Relaxed structures from a DFT study of P on N's site next to interstitial N in GaN (P63mc)

They can include metastable forms, forms that only their symmetry keeps from distorting, and reference structures, such as a clean host or a free molecule. Many lattices were held, and may come from another functional. Learned potentials proposed many of the starting structures, and made any amorphous part.

A supercell with the defect (36 Ga, 36 N and 1 P atoms, charge -1), relaxed in r2SCAN:
73
Lattice="-7.9599 2.7574 5.1846 7.9599 -2.7574 5.1846 4.7759 8.2721 5.1846" pbc="T T T"
N 0.014 1.825 1.99
Ga -1.577 0.883 2.604
Ga 1.6 0.883 2.599
N 1.699 1.029 4.544
N 3.146 3.707 4.537
N 6.449 -1.774 4.586
N -1.603 0.91 4.566
N 4.813 0.948 4.566
N 0.026 3.609 4.555
N -3.18 3.664 4.554
Ga 4.754 4.604 5.05
Ga 3.148 7.369 5.044
Ga 4.892 -0.886 5.23
Ga 0.033 1.781 5.194
Ga 6.408 1.837 5.221
Ga -3.202 1.855 5.193
Ga 3.254 1.917 5.206
Ga -1.548 4.498 5.211
Ga 1.568 4.585 5.214
N 4.737 4.537 6.986
N 3.105 7.382 7.005
N 6.405 7.367 7.015
N 0.012 1.828 7.143
N 3.199 1.834 7.145
N -3.203 1.891 7.136
N -4.791 4.581 7.133
N -0.026 7.356 7.127
N 4.796 -0.919 7.173
N 6.376 1.835 7.165
N -1.556 4.534 7.159
N 1.589 4.595 7.163
N 7.881 4.605 7.158
N -3.143 7.168 7.268
Ga 4.725 6.438 7.411
Ga 1.599 0.925 7.783
Ga 4.787 0.919 7.795
Ga 7.968 0.913 7.794
Ga -1.617 1.029 7.85
Ga -3.19 3.705 7.796
Ga 0.03 3.653 7.817
Ga 3.193 3.678 7.764
Ga 6.293 3.698 7.806
Ga 9.442 3.675 7.847
Ga -4.812 6.407 7.795
Ga -1.539 6.362 7.818
Ga 7.958 6.449 7.771
Ga 1.573 6.454 7.752
Ga 0.008 9.176 7.784
P 5.174 6.36 9.52
N -3.206 9.201 9.613
N 1.596 0.917 9.714
N 3.156 3.589 9.704
N -1.61 6.402 9.743
N 8.169 6.445 9.72
N 1.441 6.461 9.697
N 0.005 9.182 9.723
N 6.393 3.534 9.755
N 9.484 3.649 9.768
N 0.042 3.685 9.765
Ga -1.611 10.102 10.258
Ga 3.172 1.786 10.372
Ga 0.06 1.857 10.412
Ga 1.653 4.644 10.371
Ga 7.904 4.612 10.367
Ga -0.101 7.361 10.393
Ga 6.719 7.531 10.437
Ga 4.752 4.311 10.512
Ga 2.815 7.487 10.588
N 4.039 6.147 10.745
N 1.587 4.613 12.326
N 6.408 7.375 12.339
N 2.968 7.505 12.546
Ga 4.677 6.412 12.669

A supercell with the defect (36 Ga, 36 N and 1 P atoms, charge -1), relaxed in HSE06:
73
Lattice="-7.9599 2.7574 5.1846 7.9599 -2.7574 5.1846 4.7759 8.2721 5.1846" pbc="T T T"
N 0.012 1.825 1.989
Ga -1.576 0.879 2.606
Ga 1.597 0.882 2.602
N 1.702 1.041 4.548
N 3.144 3.71 4.541
N 6.448 -1.779 4.579
N -1.601 0.9 4.57
N 4.812 0.951 4.569
N 0.017 3.617 4.557
N -3.182 3.66 4.558
Ga 4.755 4.602 5.049
Ga 3.143 7.368 5.043
Ga 4.899 -0.885 5.23
Ga -3.199 1.849 5.196
Ga 0.031 1.786 5.194
Ga 6.405 1.842 5.225
Ga 3.255 1.923 5.209
Ga -1.556 4.51 5.211
Ga 1.564 4.588 5.212
N 4.73 4.537 6.986
N 3.096 7.382 7.002
N 6.409 7.37 7.013
N 0.01 1.827 7.143
N 3.199 1.834 7.149
N -3.201 1.884 7.139
N -4.791 4.578 7.136
N -0.03 7.355 7.13
N 4.801 -0.917 7.174
N 6.374 1.842 7.17
N -1.561 4.537 7.161
N 1.584 4.594 7.163
N 7.884 4.605 7.161
N -3.153 7.167 7.282
Ga 4.719 6.441 7.385
Ga 1.598 0.928 7.784
Ga 4.788 0.92 7.797
Ga 7.962 0.913 7.794
Ga -1.616 1.014 7.841
Ga -3.19 3.699 7.797
Ga 0.023 3.652 7.815
Ga 3.189 3.678 7.765
Ga 6.289 3.712 7.813
Ga 9.447 3.674 7.842
Ga -4.818 6.401 7.802
Ga -1.545 6.364 7.82
Ga 7.955 6.448 7.776
Ga 1.569 6.451 7.752
Ga 0.013 9.177 7.785
P 5.204 6.388 9.483
N -3.204 9.201 9.627
N 1.595 0.915 9.715
N 3.146 3.584 9.707
N -1.604 6.405 9.746
N 1.449 6.454 9.701
N 8.175 6.454 9.727
N 0.008 9.18 9.723
N 6.371 3.553 9.767
N 0.032 3.68 9.765
N 9.478 3.652 9.763
Ga -1.606 10.102 10.258
Ga 3.169 1.781 10.374
Ga 0.056 1.851 10.409
Ga 1.639 4.633 10.371
Ga 7.899 4.62 10.368
Ga -0.092 7.359 10.394
Ga 6.732 7.547 10.441
Ga 4.727 4.312 10.528
Ga 2.844 7.46 10.572
N 4.088 6.136 10.72
N 1.584 4.609 12.327
N 6.414 7.377 12.338
N 2.983 7.488 12.529
Ga 4.688 6.408 12.665

A supercell with the defect (36 Ga, 36 N and 1 P atoms, charge -1), relaxed in PBEsol:
73
Lattice="-7.9599 2.7574 5.1846 7.9599 -2.7574 5.1846 4.7759 8.2721 5.1846" pbc="T T T"
N 0.014 1.826 1.989
Ga -1.575 0.882 2.605
Ga 1.597 0.881 2.602
N 1.7 1.037 4.545
N 3.143 3.711 4.538
N 6.451 -1.778 4.582
N -1.6 0.905 4.565
N 4.812 0.95 4.567
N 0.022 3.611 4.556
N -3.181 3.66 4.556
Ga 4.754 4.604 5.048
Ga 3.144 7.368 5.043
Ga 4.898 -0.884 5.231
Ga -3.201 1.85 5.196
Ga 0.032 1.782 5.195
Ga 6.405 1.84 5.225
Ga 3.255 1.923 5.209
Ga -1.552 4.501 5.211
Ga 1.564 4.587 5.214
N 4.732 4.539 6.985
N 3.097 7.383 7.003
N 6.408 7.369 7.013
N 0.011 1.827 7.143
N 3.2 1.836 7.147
N -3.203 1.887 7.138
N -4.793 4.579 7.135
N -0.03 7.355 7.128
N 4.799 -0.917 7.173
N 6.374 1.841 7.169
N -1.559 4.534 7.16
N 1.585 4.594 7.163
N 7.882 4.606 7.159
N -3.148 7.167 7.276
Ga 4.72 6.443 7.396
Ga 1.6 0.928 7.784
Ga 4.788 0.92 7.797
Ga 7.965 0.914 7.795
Ga -1.618 1.022 7.846
Ga -3.191 3.702 7.797
Ga 0.025 3.651 7.817
Ga 3.19 3.68 7.765
Ga 6.289 3.709 7.811
Ga 9.444 3.674 7.844
Ga -4.817 6.404 7.799
Ga -1.541 6.361 7.82
Ga 7.955 6.448 7.776
Ga 1.569 6.452 7.752
Ga 0.013 9.176 7.785
P 5.21 6.364 9.497
N -3.205 9.202 9.616
N 1.596 0.915 9.714
N 3.147 3.585 9.705
N -1.608 6.403 9.744
N 8.177 6.449 9.723
N 1.444 6.455 9.697
N 0.007 9.18 9.722
N 6.379 3.543 9.761
N 0.036 3.682 9.765
N 9.478 3.651 9.766
Ga -1.608 10.102 10.257
Ga 3.171 1.781 10.375
Ga 0.06 1.853 10.412
Ga 1.643 4.637 10.372
Ga 7.897 4.618 10.367
Ga -0.096 7.36 10.394
Ga 6.734 7.545 10.443
Ga 4.734 4.305 10.523
Ga 2.829 7.473 10.575
N 4.07 6.144 10.732
N 1.584 4.611 12.325
N 6.414 7.377 12.34
N 2.976 7.495 12.535
Ga 4.686 6.412 12.667

A supercell with the defect (36 Ga, 36 N and 1 P atoms, charge -1), relaxed in RPBE:
73
Lattice="-7.9599 2.7574 5.1846 7.9599 -2.7574 5.1846 4.7759 8.2721 5.1846" pbc="T T T"
N 0.014 1.827 1.992
Ga -1.574 0.882 2.605
Ga 1.595 0.876 2.604
N 1.701 1.035 4.545
N 3.139 3.711 4.538
N 6.454 -1.773 4.585
N -1.597 0.907 4.563
N 4.814 0.952 4.568
N 0.025 3.608 4.555
N -3.18 3.661 4.557
Ga 4.753 4.605 5.041
Ga 3.143 7.37 5.035
Ga 4.9 -0.881 5.235
Ga 0.034 1.779 5.195
Ga 6.41 1.84 5.227
Ga -3.2 1.851 5.195
Ga 3.257 1.923 5.21
Ga -1.548 4.495 5.213
Ga 1.563 4.588 5.217
N 4.73 4.538 6.979
N 3.095 7.386 6.998
N 6.406 7.368 7.01
N 0.012 1.827 7.142
N 3.199 1.834 7.148
N -3.206 1.889 7.137
N -4.795 4.578 7.136
N -0.03 7.357 7.125
N 4.798 -0.916 7.177
N 6.376 1.843 7.171
N -1.557 4.532 7.161
N 1.586 4.596 7.166
N 7.88 4.607 7.161
N -3.145 7.165 7.282
Ga 4.715 6.442 7.394
Ga 1.571 6.455 7.749
Ga 1.599 0.927 7.783
Ga 4.789 0.922 7.797
Ga 7.966 0.916 7.794
Ga -1.617 1.03 7.847
Ga -3.192 3.705 7.799
Ga 0.029 3.65 7.821
Ga 3.191 3.68 7.765
Ga 6.285 3.713 7.813
Ga 9.441 3.674 7.845
Ga -4.82 6.404 7.797
Ga -1.535 6.359 7.821
Ga 7.952 6.449 7.776
Ga 0.011 9.175 7.784
P 5.2 6.358 9.496
N -3.207 9.202 9.607
N 1.595 0.914 9.714
N 3.15 3.58 9.702
N -1.608 6.402 9.746
N 8.179 6.45 9.722
N 1.441 6.46 9.692
N 0.008 9.181 9.723
N 6.385 3.536 9.76
N 0.043 3.686 9.769
N 9.475 3.651 9.768
Ga -1.611 10.1 10.253
Ga 3.171 1.778 10.376
Ga 0.064 1.857 10.416
Ga 1.655 4.644 10.369
Ga 7.893 4.622 10.365
Ga -0.098 7.362 10.397
Ga 6.727 7.54 10.443
Ga 4.744 4.295 10.523
Ga 2.826 7.481 10.576
N 4.055 6.133 10.729
N 1.585 4.614 12.323
N 6.407 7.373 12.343
N 2.977 7.499 12.542
Ga 4.684 6.41 12.671
